First-principles data

Task: estimate the LDA on r2SCAN+rVV10 geometries result for an unsupported (101) nanosheet comprising 8 cationic layers of t-ZrO₂ (P42/nmc) (indexed on a 3.6 × 3.6 × 5.2 Å cell, with 4 × (O replaced by 2 F) on each face per 45 Å² cell) (remark: not checked against measurements; it may have no barrier to the lower form; only metastable).
Answer: surface formation energy (mean of both faces, relative to the crystal and free HF and H2O at 0 K) -1.05 J m-2, E_rel w.r.t. bulk monoclinic P21/c, HF(g) and H₂O(g) at 0 K -131.6 meV per cation, ΔE per O → 2 F exchange vs. the bare slab (HF in, H₂O out, negative if favorable) -1.747 eV and abs(E_vac(top face) − E_vac(bottom face)) 0.01 eV

Q: What does PBEsol give for the cubic Pb(111) surface (space group Fm-3m) (unreconstructed) (remark: not checked against measurements)?
A: The surface formation energy is 0.39 J m-2.
In the lab, Pb (Fm-3m) shows a mean surface energy of 0.62 J/m² (high temperature, near melting point).

Q: What does r2SCAN on r2SCAN+rVV10 geometries give for a free-standing (-201) film of 6 cation layers cut from β (C2/m) Ga2O3 (indexed on a 12.2 × 3.0 × 5.8 Å cell, 2×1 cell, with 1 × (3 O replaced by 2 N) on each face per 45 Å² cell) (remark: not checked against measurements)?
A: The surface formation energy (mean of both faces, relative to the crystal and free NH3 and H2O at 0 K) is 2.44 J m-2, the energy relative to the bulk β (C2/m) phase and free NH3 and H2O at 0 K is 568.7 meV per cation, the ΔE per 3 O → 2 N substitution (vs. bare film, NH₃ in, H₂O out, negative if favorable) is 3.802 eV and the abs(E_vac(top face) − E_vac(bottom face)) is 0.00 eV.

Q: What does one-shot HSE06 on r2SCAN+rVV10 orbitals and geometries give for a free-standing (100) film of 5 cation layers cut from body-centred tetragonal (P42/mnm) AlN (indexed on a 5.3 × 5.3 × 3.1 Å cell, bare) (remark: not checked against measurements)?
A: The surface formation energy (mean of both faces) is 1.67 J m-2, the E − E_bulk(wurtzite, P63mc) is 406.7 meV per cation and the energy of the crystal that it was cut from relative to the bulk wurtzite (P63mc) phase is 66.6 meV per cation.

Q: What does r2SCAN+rVV10 give for a slab model of the monoclinic HfO₂ (-111) surface (P21/c, free-standing, 5 cation layers) (with 4 × (O replaced by NH) on each face per 44 Å² cell) (remark: not checked against measurements)?
A: The surface formation energy (mean of both faces, relative to the crystal and free NH3 and H2O at 0 K) is 3.15 J m-2, the E_rel w.r.t. bulk monoclinic P21/c, NH₃(g) and H₂O(g) at 0 K is 857.8 meV per cation and the energy of reaction of the bare film with NH₃ to release H₂O, per O replaced by NH (exothermic if negative) is 1.122 eV.

Q: What does one-shot HSE06 on r2SCAN+rVV10 orbitals and geometries give for an unsupported (112) nanosheet comprising 8 cationic layers of t-Hf₀.₅Zr₀.₅O₂ (P42/nmc) (indexed on a 3.6 × 3.6 × 5.2 Å cell, Hf and Zr in alternate planes, with 1 × (O replaced by NH) on each face per 37 Å² cell) (remark: not checked against measurements; it may have no barrier to the lower form; only metastable)?
A: The surface formation energy (mean of both faces, relative to the crystal and free NH3 and H2O at 0 K) is 1.99 J m-2 and the E_rel w.r.t. bulk monoclinic P21/c, NH₃(g) and H₂O(g) at 0 K is 694.2 meV per cation.

Q: What does r2SCAN+rVV10 on rescaled PBEsol geometries give for the (7 7 -2) face of cubic W (space group Im-3m) (unreconstructed, vicinal to (110)) (remark: not checked against measurements)?
A: The surface formation energy is 4.14 J m-2.

Task: estimate the LDA on r2SCAN+rVV10 geometries result for a suspended 6-cation-layer-thick TiO₂ membrane cut parallel to the (112) plane of anatase (I41/amd) (at +2% biaxial strain, bare) (remark: not checked against measurements).
Answer: surface formation energy (mean of both faces, relative to the equally strained crystal) 1.02 J m-2 and abs(E_vac(top face) − E_vac(bottom face)) 0.00 eV

Q: What does r2SCAN+rVV10 give for a freestanding rutile-type SnO₂ (P42/mnm) nanosheet with (100) faces and a thickness of 6 cation layers (in-plane lattice relaxed, with areas as cut, bare) (remark: not checked against measurements)?
A: The surface formation energy (mean of both faces) is 1.64 J m-2, the energy relative to bulk rutile (P42/mnm) is 518.0 meV per cation and the abs(E_vac(top face) − E_vac(bottom face)) is 0.00 eV.

Task: estimate the PBEsol on r2SCAN+rVV10 geometries result for a free-standing (10-10) film of 6 cation layers cut from wurtzite (P63mc) GaN (at -2% biaxial strain, bare) (remark: not checked against measurements).
Answer: surface formation energy (mean of both faces, relative to the equally strained crystal) 1.90 J m-2, energy relative to the bulk wurtzite (P63mc) phase without strain 334.8 meV per cation, energy of the equally strained crystal that it was cut from relative to the bulk wurtzite (P63mc) phase without strain 20.8 meV per cation and abs(E_vac(top face) − E_vac(bottom face)) 0.00 eV

Task: estimate the r2SCAN+rVV10//rev-vdW-DF2 result for the tetragonal MoSi₂(110) surface (space group I4/mmm) (axes: 3.2 × 3.2 × 7.9 Å) (remark: not checked against measurements).
Answer: surface formation energy 2.57 J m-2

Q: What does rev-vdW-DF2 give for the tetragonal Mo₅Si₃(101) surface (space group I4/mcm) (outer planes as cut: Si/Mo/MoSi/Mo at depths of 0.0/0.3/0.4/0.5 Å, axes: 9.7 × 9.7 × 4.9 Å) (remark: not checked against measurements)?
A: The surface formation energy (at mid-range chemical potentials) is 2.56 J m-2, the surface formation energy (Si-poor limit) is 2.58 J m-2 and the surface formation energy (Si-rich limit) is 2.55 J m-2.

Task: estimate the rev-vdW-DF2 result for the (110) surface of Mo3Al (space group Pm-3n) (outer planes as cut: Mo2/Mo2/Al2/Mo2 at depths of 0.0/0.9/1.8/2.6 Å) (remark: not checked against measurements).
Answer: surface formation energy (at mid-range chemical potentials) 3.70 J m-2, surface formation energy (Al-poor limit) 3.65 J m-2 and surface formation energy (Al-rich limit) 3.74 J m-2

Task: estimate the PBEsol result for the (7 -1 1) face of cubic TiN (space group Fm-3m) (unreconstructed, vicinal to (100), second lowest-energy edge termination in PBEsol at midway chemical potentials, whose least coordinated atom is Ti with 3 neighbours, with 0.5 fewer N atoms per period than the crystal and its terraces would have) (remark: not checked against measurements).
Answer: surface formation energy (chemical potentials midway between the pure elements' limits) 2.18 J m-2

Q: What does optB88-vdW//rev-vdW-DF2 give for the orthorhombic Rh₂Si(111) surface (space group Pnma) (outer planes as cut: Rh/Rh/Rh/Rh at depths of 0.0/0.2/0.3/0.5 Å, axes: 5.5 × 3.9 × 7.4 Å) (remark: not checked against measurements)?
A: The surface formation energy (at mid-range chemical potentials) is 2.51 J m-2.

Q: What does LDA on rescaled PBEsol geometries give for the cubic Mo(322) surface (space group Im-3m) (unreconstructed, vicinal to (211)) (remark: not checked against measurements)?
A: The surface formation energy is 3.49 J m-2.
Experimentally, Mo (bcc, Im-3m) has a mean surface energy of 2.2 J/m².